Computed values

r2SCAN+rVV10 run on NiAuSn2Bi4 (No. 11) finished: calculated density = 10.38 g/cc, decomposition energy ΔE_d (compound minus competing phases) = 57 meV per atom, atomisation energy per atom = 3.28 eV atom⁻¹, DOS at E_F = 0.44 per eV per atom